Computed values

According to DFT (r2SCAN), tetragonal YOF (space group P4/nmm) has a magnetic moment per atom of 0.00 μB per atom. At the DFT (r2SCAN) level, hexagonal SrMg3Cd2 (space group P6/mmm) shows an E_form of -0.20 eV atom⁻¹. According to r²SCAN, for the best-conducting or the mean polarisation, orthorhombic YW2O6 (space group Pmc2_1) (remark: above a zero of ε1 at 0.86 eV that is too damped to count) has an energy of the first plasmon for the polarisation of highest conductivity or averaged over polarisations of 2.84 eV. At the DFT (r2SCAN) level, IrB (space group P-6m2) shows a ratio of the second-largest to the largest principal plasma energy of 1, an α_sol (flat surface) of 44 %, a luminous transmittance in daylight (10 nm film) of 30 %, a plasmonic quality factor −ε1/ε2 at 633 nm of 0.00, a reflectance at 633 nm of 53 % and a variation of reflectance R with polarisation at 633 nm of 25 points. According to DFT (r2SCAN), tetragonal Hf15SiO32 (space group I-4) (treated as non-magnetic) has an E_form of -3.70 eV atom⁻¹. At the DFT (r2SCAN) level, tetragonal Al2WO6 (space group P4_2/mnm) shows a modulus of elasticity in shear of 144 GPa and a Young's modulus of 361 GPa. According to DFT (r2SCAN), tetragonal Ti2Nb2W2Zn (space group I4/mmm) has an E_form of -0.10 eV atom⁻¹. At the r²SCAN+rVV10 level, KLi2YP2 (space group P-3m1) shows a modulus of elasticity in shear of 34 GPa and a Young's modulus of 80 GPa. At the r²SCAN+rVV10, from the optical spectrum level, Sr2LaO3 (space group Immm) shows a Drude plasma frequency of 4.27 eV. At the r²SCAN+rVV10 level, a (02-21)-oriented surface of rhombohedral S (space group R-3) shows a surface energy of 0.18 J m⁻². According to DFT (r2SCAN), cubic Rb2Si2O5 (space group P-43m) has a bulk modulus of 34 GPa. According to DFT (r2SCAN), orthorhombic ZnSb2 (space group Pna2_1) has a volume of 31.2 A^3/atom.